First-principles data

Cs2AgCl (R3m) by r2SCAN => electron effective mass m* 0.43 mₑ
NbZrGeS6 (No. 156) by LDA => E_f -1.08 eV atom⁻¹
Cd3BeMg2Te6 (No. 156) by PBEsol (remark: without LO-TO splitting) => maximum zone-center phonon frequency (no LO-TO splitting) 458 cm^-1
In4N2PAs (No. 121) by PBEsol (remark: without LO-TO splitting) => maximum zone-center phonon frequency (no LO-TO splitting) 459 cm^-1
Sn2Pb4SeSTe4 (No. 5) by AM05 (remark: doubtful: the cell and its end members may not have kept one structure) => E_mix (ref. Pb2SnSeTe2 and Pb2SnSTe2, both Imm2) 0.228 meV/atom
VHf2S2Se3Te (No. 8) by r2SCAN+D3(BJ) => average volume per atom 23.6 Å³ per atom
Bi2Sn2O7 (C2/m) by HSE06 => average volume per atom 17.3 Å³ per atom
TiGa2Al (I-4m2) by PBEsol => lowest zone-centre optic mode frequency (negative when imaginary) 124.8 cm^-1, e-ph resistivity at 300 K (I ∥ ab) 10.48 μΩ-cm, phonon resistivity ρ_ph parallel to c at T = 300 K 12.17 μΩ-cm, electron-phonon mass enhancement parameter λ 0.194, electron MFP at 300 K 13.60 nm
ZnRhRuV (No. 216) by MACE-MPA-0 (machine-learned potential) => B_0 220 GPa
BiAuOTe (No. 67) by PET-MAD-S 1.6 (machine-learned potential) => average volume per atom 21.9 Å³ per atom
2H-SiC, +2.4% biaxial strain in the (11-20) plane, other dimensions held by r2SCAN => ⟨d_NN⟩ 1.904 Å, minimum first-shell coordination distance d_min of Si 1.904 Å, maximum first-shell bond length around silicon 1.939 Å
Al2RbCsS4 (No. 5) by DD-r2SCANH+SOC => computed energy gap 5.77 eV
B2NP (Pmn21), at 6 GPa by HSE06 => computed lowest direct band-gap energy E_dir 1.620 eV
ZrCdK2O4 (No. 82), on the lattice of K2CdTiO4 by PBEsol => static dielectric constant ε_0 7.5
Cu2Ni6C (No. 225) by PBEsol => Poisson's ratio ν_H in the Hill approximation 0.346, longitudinal acoustic velocity (polycrystalline average) 6.016 km s⁻¹, speed of sound (shear waves, polycrystal) 2.918 km s⁻¹, Debye temperature from elastic constants 450.8 K
MgBeSbH (P3m1) by MN15-L => electronic density of states near the Fermi level (within about 0.2 eV) 0.104 states/eV per atom
Li2BaCaAs2 (P-3m1) by vdW-DF3-opt2 => lowest zone-centre optic mode frequency (negative when imaginary) 74.58 cm^-1
In2Cu2Co (No. 156), at 16 GPa by MVS => total magnetic moment per atom 0.23 μB per atom
AlIn5As3P3 (No. 156) by PBEsol (remark: doubtful: the gap is so narrow that the bands may be inverted) => m_h* (harmonic average over directions) 0.061 mₑ
MgSe (P42/mnm) by LDA => computed lowest direct band-gap energy E_dir 2.366 eV [measured: MgSe (zinc blende, F-43m): band gap 4.05 eV (300 K)]
CrMnTaS6 (No. 8) by HSE12 => total magnetic moment per atom 0.67 μB per atom
Mg2Sn2P3As (C2), +2.25% biaxial strain in the (001) plane by SOGGA => energy relative to the unstrained structure 6.781 meV/atom, mean in-plane stress σ_∥ (positive = tensile) 1.908 GPa
SnMo3S7Te (No. 156), +0.5% uniaxial strain along [1-100] by optB88-vdW => electronic density of states near the Fermi level (within about 0.4 eV) 0.098 states/eV per atom
ZrHfSc4N4 (No. 12) by LDA => computed energy gap 0.00 eV
NbSn2PtSe8 (P2/m) by r2SCAN (remark: doubtful: it includes the strain energy of another functional's geometry) => E_f -0.50 eV atom⁻¹
SeO2 (No. 19) by LDA (remark: doubtful: it includes the strain energy of another functional's geometry) => E_f -0.92 eV atom⁻¹ [measured: SeO2 (P42/mbc): formation enthalpy -225 kJ/mol (298 K)]
Sr4SiGeO8 (No. 22), +0.75% shear strain between [100] and [001] by B3LYP => computed lowest direct band-gap energy E_dir 5.679 eV, energy relative to the unstrained structure 0.096 meV/atom, shear stress σ_s 0.256 GPa
Al2GaInSb3As (No. 8) by MACE-MPA-0 (machine-learned potential) => E_f -0.01 eV atom⁻¹
AlGaPN (No. 156) by PBEsol => VRH shear modulus G 51.18 GPa, Young's modulus (Voigt–Reuss–Hill average) 132.9 GPa, single-crystal elastic constant C11 164.5 GPa, single-crystal elastic constant C12 80.64 GPa, single-crystal elastic constant C13 62.90 GPa, single-crystal elastic constant C33 260.1 GPa
AlGa3PAs3 (No. 156), -1% biaxial strain in the (0001) plane by PBEsol => energy relative to the unstrained structure 2.411 meV/atom, mean in-plane stress σ_∥ (positive = tensile) -1.781 GPa
EuPtSn2Si (I4mm) by HSE06 => single-crystal elastic constant C13 60.20 GPa, single-crystal elastic constant C33 135.5 GPa, single-crystal elastic constant C44 42.28 GPa, largest atomic spin magnetic moment 6.983 μB, Poisson's ratio ν_H in the Hill approximation 0.287, longitudinal acoustic velocity (polycrystalline average) 3.898 km s⁻¹
AgCsC2 (No. 123) by PBEsol => E_f 0.43 eV atom⁻¹